Simulation summary

Calculations on Ti4CrMoPt2 (space group P4/mmm) with MS-B86bl (remark: doubtful: the cells may be in different spin or electronic states, so their differences needn't come from the stated change) yield a density of states within about 0.2 eV of the Fermi level of 0.707 states/eV per atom.

With DFT-LDA, we obtain for Ti2CoNi (space group I4/mmm) a density of states within about 0.2 eV of the Fermi level of 1.292 states/eV per atom.